[r2SCAN] cubic K2LiYF6 (space group Fm-3m, No. 225): mean atomic volume = 14.7 A^3/atom
[r2SCAN+rVV10] Li3CaVN3 (space group C2/m): mean atomic volume = 10.7 A^3/atom
[PBE] hexagonal RbNaSeO3 (space group P63mc, No. 186): mean atomic volume = 18.0 A^3/atom
[PBE+D3] triclinic P2NH3S2 (space group P1, No. 1): mean atomic volume = 15.9 A^3/atom